DFT results

crystal, case, method, remark, result
cubic zinc-blende GaN with 4.17% of the cations substituted by Be and 4.17% by Ti, "stress-free, one quasi-random Ga44Be2Ti2N48 cell", r²SCAN, not checked against measurements, lattice constant a 4.484 Å
"vacancy-compensated Zr-doped AlN in the layered hexagonal phase, kept flat, with 6.25% Zr and 2.08% vacancies per cation site", "clamped to the wurtzite phase's (0001) plane at +1% biaxial strain, one quasi-random Al44Zr3N48 cell", r2SCAN+rVV10, not checked against measurements, lattice constant a 3.180 Å; lattice constant c 4.385 Å
rock-salt MgO with 4 Be for Mg in 16 formula units, "one quasi-random cell, (001) film clamped to the lattice of VN, space group P1, pseudocubic axes a ≤ b", GGA-PBEsol, not checked against measurements; the film keeps a shear from its dopants' order, a 4.062 Å; b-axis lattice constant 4.068 Å; lattice parameter c 4.273 Å
rock salt GaN with Sr on 4.17% of the cation sites and Ge on 4.17% of the cation sites, "stress-free, one quasi-random Ga44Sr2Ge2N48 cell", r2SCAN+rVV10, not checked against measurements, lattice constant a 4.262 Å
rocksalt-structured ZnO with substitutional Sn (2.08% of cation sites) and charge-compensating cation vacancies (2.08% of cation sites), "stress-free, one quasi-random Zn46SnO48 cell", GGA-PBEsol, not checked against measurements, lattice constant a 4.271 Å
Mg/Si co-doped rocksalt Al₀.₆₇Sc₀.₃₃N with 4.17% Mg and 4.17% Si on the cation sites, "stress-free, one quasi-random Al28Sc16Si2Mg2N48 cell", GGA-PBEsol, not checked against measurements, lattice constant a 4.215 Å